| compound | symmetry | case | functional | remark | result |
|---|---|---|---|---|---|
| antimonselite (antimony selenide) | - | Li incorporated on the Sb sublattice, 4c site, 6-fold coordinated by selenium, average site–Se distance 2.95 Å | DD-RSH-CAM | a further charge may be stable | maximum stable charge state, q_max 0.00 e; minimum stable charge q_min -2 e |
| a free-standing (100) film of 6 cation layers cut from rutile (P42/mnm) GeO2 | - | 2×2 cell, with 5 H2O taken up on each face per 51 Å² cell | LDA on r2SCAN+rVV10 geometries | the same calculation in r2SCAN+rVV10 missed its lab check | specific surface energy (mean of both faces, relative to the crystal and free H2O at 0 K) -1.0 J/m2; binding energy per adsorbed H2O relative to the pristine film (negative for favorable binding) -1.476 eV |
| the product complex of the gas-phase ligand exchange BBr3 + Al(C2H5)3 → BBr2CH2CH3 + Al(C2H5)2Br | - | singlet | ωB97X-D3(BJ) | - | entropy difference ΔS vs. free reactants (298 K, 1 bar) -185.6 J/(mol K); r(Br–Al) for the extra bond linking the two reactants 2.46 Å; bond order (Mayer) of the additional Br···Al bonding interaction between the reactants 0.60; Hirshfeld partial charge summed over the first reactant's atoms 0.02 e |
| near-interfacial V_O defect with one S atom added, a-HfO2 on a-In2O3 | - | 2.4 angstroms inside the In2O3 (amorphous) from interface 1 | r²SCAN | one site in one model; a metastable level in HSE06; the glass itself may hold the carrier; includes a wider rearrangement of the stack; the same calculation in HSE06 missed its lab check | Fermi level above the amorphous In2O3 VBM at which charge states +3 and +2 have equal formation energy 0.73 eV |
| rocksalt-structured GaN with 12.5% of its cation sites taken by Be and 12.5% by Hf | - | fully relaxed, single Ga36Be6Hf6N48 SQS | GGA-PBEsol | the same calculation in r2SCAN+rVV10 missed its lab check | energy relative to the wurtzite-type (B4) structure 588.0 meV per formula unit |
| interstitial H near the interface of amorphous HfO2 on amorphous SiO2 | - | 1.8 Å into the amorphous HfO2 from interface 1, bonded to 1 O at charge +1, bonded to 2 Hf at charge -1 | HSE | one site in one model; shallow levels aren't counted; its depth differs with its charge | stable charge state at the a-HfO2 VBM 1 e; q(EF = E_CBM), a-HfO2 -1 e |
| isolated W adatom on Al(111) with 25% Ta in the top layer | - | - | r2SCAN+rVV10 | not checked against measurements; the adatom is metastable, as it's lower once it enters or rearranges the surface; the added element's arrangement is assumed | lowest-barrier direction's hop activation energy 0.900 eV; E_exch, barrier for swapping with a top-layer atom 1.041 eV |
| amorphous In-Ga oxide (In:Ga = 1:5) | - | O atom (of a hydroxyl; neighbours Ga at 1.84 Å (which has 4 O), In at 2.15 Å (6 O); H at 0.987 Å; 0.99 Å from the defect) at interstitial H (charge +1; as a hydroxyl; nearest metals Ga at 2.2 Å, Ga at 2.5 Å, In at 2.6 Å, Ga at 2.8 Å and Ga at 3.0 Å) | LAK on r2SCAN geometries | such values missed their lab check; a learned potential made the glass | nuclear quadrupole coupling constant C_Q of ¹⁷O 5.88 MHz; quadrupolar asymmetry parameter ηQ 0.85 |
| rutile TiO2 | P42/mnm | Pt on Ti's site, charge -1, spin 1/2, about D2h symmetry, nucleus: Pt with 6 O at 2.02 to 2.08 Å, part of the defect and with the most spin | HSE | - | N↑ − N↓ in the atom's Voronoi cell 0.457 electrons; local s-channel spin population (PAW-sphere projection) 0.005 electrons; p-orbital spin population in the atom's PAW sphere 0.001 electrons; d-projected spin magnetization within the atom's PAW sphere 0.462 electrons |
| H* on Si-terminated PtSi(011) | - | axes b < a < c, the most weakly bound atom of an adsorbed layer of 10.1 H atoms/nm² (8 per cell), with the others left on the surface, most stable site | rev-vdW-DF2 | metastable, as a structure with two adatoms bonded lies lower | largest shift in a host atom's position caused by all hydrogen atoms in the cell 0.16 Å; lattice distortion energy of the host per cell, induced by all H atoms together 0.39 eV |
| reaction SiH2N(C(CH3)(NCH3))(CH3)* → Me-amd* + SiH2* on Ni/Si-terminated NiSi(010) (axes b < a < c) | - | Me-amd: N,N'-dimethylacetamidinate | rev-vdW-DF2 | not checked against measurements | reaction energy with each species adsorbed separately -0.69 eV |
| BaTiO3 (perovskite, 8 f.u.) with Nd-for-Ba substitution (×2) and Ba vacancy (×1) | - | most stable configuration found, cell and ions fully relaxed, P4mm symmetry | GGA-PBEsol | not checked against measurements | lowest optical phonon frequency at q = 0 (39-atom cell, no non-analytic correction) 61 cm-1; max. optical phonon freq. at Γ (39-atom cell, no NAC) 796 cm-1 |
| α-cristobalite SiO2(101) with 4.9 single silanols per nm² | - | reaction O-SiH2I* + H2O2 → O-SiHI(OH)* + H2O (oxidant's insertion; following O-H* + SiH2I2 → O-SiH2I* + HI; the grafted Si is bonded to one O of the surface), 1.63 nm² cell | r2SCAN+rVV10 | other bonds change too | ZPE correction to the activation energy relative to the adsorbed state -0.09 eV; ZPE correction to the TS energy (relative to separated reactants) -0.02 eV; ZPE contribution to ΔE_rxn (separated products relative to separated reactants) 0.05 eV |
| gas-phase abstraction TaH3Cp2 + CH3 → TaH2Cp2 + CH4 | - | - | r2SCAN-D4//ωB97X-D3(BJ) | the same calculation in ωB97M-V missed its lab check on activation energies; strong spin-orbit coupling is left out | activation enthalpy at 298 K relative to the separated reactants on the doublet surface 0.5 kJ mol⁻¹ |
| orthorhombic Hf0.5Zr0.5O2 between W(001) electrodes with 6.0 more O per nm² | - | O atom (bonded to 3 W at 2.08 to 2.29 Å and 1 Zr at 2.22 Å; 1.4 Å from the defect's centre; 0.3 Å outside the electrode's outer plane that the polarization points towards) at a W vacancy (in the electrode's outer plane that the polarization points towards) in a stack | LAK ΔSCF on r2SCAN geometries | atoms' shifts narrowly missed their lab check; one small model of the interface; the stack has a lower, rebuilt form; includes a wider rearrangement of the stack; atoms move off their sites; the oxide's binding energies are probably too high | O 1s CEBE (zero at EF, scale calibrated to one measured line) 530.25 eV |
| amorphous Ga-Zn mixed oxide with a molar Ga-to-Zn ratio of 1:1 | - | O atom (bonded to 2 Ga and 2 Zn; 3.00 Å from the defect) at an O vacancy (charge 0; the missing O was bonded to 2 Ga and 1 Zn; nearest metals Zn at 1.4 Å, Ga at 1.7 Å, Ga at 3.0 Å, Ga at 3.1 Å and Ga at 3.4 Å) | HSE06 on r2SCAN geometries | such values missed their lab check; a learned potential made the glass | nuclear quadrupole coupling constant C_Q of ¹⁷O 2.84 MHz |
| diamond cubic Si | Fd-3m | Au on Si's site next to Se on Si's site, charge 0, spin 1/2, about Cs symmetry, nucleus: Si with 4 Si at 2.32 to 2.36 Å, 3.84 Å from the atom with the most spin, mean of 2 alike | PBEsol on HSE06 geometries | not a gapped ground state in this method; sensitive to the k-mesh; the isotropic part lacks core polarization | isotropic ²⁹Si hyperfine parameter A_iso -18.2 MHz; ²⁹Si anisotropic hyperfine parameter b (with A∥ = a + 2b) -2.11 MHz |
| surface-hydroxylated m-HfO2(-111) (2.3 OH_t and 2.3 OH_br per nm²) | - | C atom (bonded to N and 3 C; one of 2 alike) of intact adsorbed Mo(NtBu)2(NMe2)2, coverage 0.57 × 10¹⁴ cm⁻² | r2SCAN ΔSCF on r2SCAN+rVV10 geometries | its lab check passed, but had no case like this | EB(C 1s) (adsorbate-free surface E_vac = 0, calibrated to one experimental line) 290.94 eV |
| H2 on N(CH3)2-covered, Al-terminated RuAl(100) (N(CH3)2 coverage 3.7 nm⁻²) | - | surface cell area 1.07 nm² | rev-vdW-DF2 | the layer rearranges into a lower form than its reference | q_Bader(ads) -0.01 e; change in work function due to adsorption -0.01 eV; largest harmonic frequency of the adsorbed species 4278 cm-1 |
| supported Zn_6 cluster on 1L PtSe2 (1T polytype) | - | most favorable stacked or standing-up configuration | r2SCAN+rVV10 | - | shortest intracluster Zn–Zn distance 2.45 Å; shortest distance to a surface Se atom 2.64 Å; Bader charge transfer from the cluster to the support (positive when the cluster loses electrons) 1.53 e; total Hirshfeld spin moment of the cluster 0.0 μ_B; adhesion energy relative to the free cluster frozen in its supported geometry (positive = bound) 2.86 eV |
| reaction Ti(CH3)2Cp2(g) + 4 SiH3Cl(g) → TiSi2(s) + 2 SiCl2(g) + 5 C2H4(g) + 2 CH4(g) | - | - | ωB97M(2) with measured sublimation enthalpies and rev-vdW-DF2's formation energy of the solid | the same calculation in ωB97M-V missed its lab check | enthalpy of reaction at 298 K 1.40 eV |
| amorphous oxide with a metal composition of In:Ga:Zn = 5:1:3 | - | O atom (bonded to 1 In, 1 Ga and 2 Zn; 2.81 Å from the defect) at an O vacancy with one H 2.5 Å away (charge -1; as H on metal; the missing O was bonded to 2 In, 1 Ga and 1 Zn; the metals nearest to the vacant site are In at 1.8 Å, In at 1.9 Å, In at 2.7 Å, In at 3.3 Å and Ga at 3.6 Å) | HSE06 on r2SCAN geometries | such values missed their lab check; a learned potential made the glass; it may ionize in a larger cell; metals trap two of the electrons, and in HSE06 such forms are almost never as stable as charge +1; the sign means little, as η is near 1 | nuclear quadrupole coupling constant C_Q of ¹⁷O -2.42 MHz |
| GaF3(01-12) at its fivefold site | - | ligand transfer F* + SiCl3(CH3) → Cl* + SiFCl2(CH3), which hands Cl to a top Ga atom (originally bonded to 5 F), 2.01 nm² cell | transition-state theory on HSE06-D3(BJ)//r2SCAN+rVV10 | r2SCAN+rVV10 missed its lab check on barriers | log10 r (r in s⁻¹ per free site) from the gas phase at 1 Torr, 150 °C 3.0; log10 r (r in s⁻¹ per free site) from the gas phase at 1 Torr, 250 °C 2.4; log10 r (r in s⁻¹ per free site) from the gas phase at 1 Torr, 350 °C 2.0; log10 of the unimolecular rate constant in s⁻¹ at 150 °C, adsorbed state to transition state 6.7; log10 of the unimolecular rate constant in s⁻¹ at 250 °C, adsorbed state to transition state 7.7; log10 of the unimolecular rate constant in s⁻¹ at 350 °C, adsorbed state to transition state 8.4 |
| amorphous oxide with a metal composition of In:Ga:Zn = 3:2:1 | - | O atom (bonded to 1 In and 1 Ga; to 2 In and 1 Ga without the defect; 1.68 Å from the defect) at interstitial H (charge +1; as a hydroxyl; nearest metals In at 2.5 Å, Zn at 2.5 Å, Zn at 2.8 Å, In at 2.9 Å and In at 3.0 Å) | HSE06 on r2SCAN geometries | such values missed their lab check; a learned potential made the glass; the sign means little, as η is near 1 | nuclear quadrupole coupling constant C_Q of ¹⁷O -3.81 MHz |
| eighth transition state in the aqueous cleavage of the Si-N bond of Si(NH2)3-N(SiH3)2 (a cluster model of silicon nitride) by HF with H3PO4 | - | 3 further explicit waters, etchant at 1 mol/L, its parts already together, associative path; at this point: Si-F forms | ωB97M-V/SMD//B3LYP-D4 | - | Wiberg bond index of the Si–N bond to the leaving group 0.72; intrinsic atomic orbital partial charge on the central silicon atom 1.75 e; q_IAO(leaving N) -1.34 e; Wiberg bond order (WBO) of the forming silicon–fluorine bond 0.10 |
| ruthenium monosilicide | #221 | chromium impurity atoms dissolved, chemical potentials bounded by the elemental phases or spontaneous vacancy formation, competing compounds not considered | RPBE on r2SCAN geometries | the same calculation in r2SCAN missed its lab check; may not be converged with the cell's size; this route is in doubt | Ru-rich equilibrium activation enthalpy of diffusion via V_Ru, with its most stable site as the zero of energy 4.53 eV; Q (V_Ru mechanism, equilibrium, Si-rich, from the most stable site) 4.06 eV |
| the reaction Si2Cl6* → 2 SiCl3* on Si-terminated NbSi2(10-12) precovered with 7.8 Cl per nm² | - | 1.53 nm² cell | harmonic transition-state theory on RPBE//rev-vdW-DF2 | the surface itself rearranges; counts from the reactant's rearranged layer; the top may be too high, as its layer is in a higher form than the reactant's; only an estimate, as no saddle converged; may be too fast, as any rise to the separated fragments isn't counted | decadic logarithm of the reactive sticking coefficient at 300 °C in the absence of blocking by the layer -55.9 |
| ordered Hf0.5Zr0.5O2 | #65 | Se incorporated on the O sublattice, occupying the 4j lattice site, whose first shell has 2 hafnium and 1 zirconium atoms at 2.10 Å on average | G₀W₀@r2SCAN + r2SCAN relaxation energies | an unsure finite-size correction; the host's gap may be too narrow; not converged with the cell's size; not checked against measurements | transition level (4+/6+) above Ev 1.54 eV |
| [Sc(C6H5O2)(H2O)6]2+ cation in aqueous media | - | pentagonal bipyramidal, singlet, ligand bound by 1 phenolic O, protonated at phenolic O; ligand, in any protonation state: catecholate | B3LYP-D4/C-PCM with 12 explicit outer waters | - | mean bond length from Sc to the ligand's phenolic O 1.943 Å; average Sc–Ow bond distance 2.249 Å; nHB donated to outer-shell waters 10; total number of HBs accepted from the outer solvating waters 3 |
| reaction [Ce(H2O)8]³⁺ + C2H4NO2⁻ ⇌ [Ce(C2H4NO2)(H2O)6]²⁺ + 2 H2O in aqueous solution | - | ligand, in any protonation state: acetohydroxamate | PBE0-D3(BJ)/SMD//B3LYP-D4 with no outer waters | the same calculation in ωB97M-V/SMD missed its lab check; the method's mean absolute error on like measurements is 10.0 log units | common logarithm of the equilibrium binding constant at 25 °C 15.4 |
| the second transition state in the aqueous cleavage of the Si-C bond of Si(OSiH3)(OH)2-CH3 (a cluster model of a low-k organosilicate) by water (helped by ethylenediamine) | - | 3 further explicit waters, etchant at 1 mol/L, associative path; at this point: Si-C breaks and H transfer | B3LYP-D4/C-PCM | - | Si–C distance to the leaving group 2.553 Å; magnitude of the imaginary frequency ν‡ 990 cm-1 |
| TiN(111) surface with a complete O layer in place of the next N layer and H on a third of the O atoms | - | band of the antisymmetric Ti-O stretch of O bonded to Si and three Ti (2 modes per cell) at the reacting site after the step O-H* + SiMe3(NMe2) → O-SiMe3* + HNMe2, cell area 0.9 nm² | rev-vdW-DF2 | such values missed their lab check in r2SCAN+rVV10; an idealized termination; the product may have lower forms; less sure, as it couples to atoms that were held | intensity-weighted mean harmonic frequency 384 cm-1 |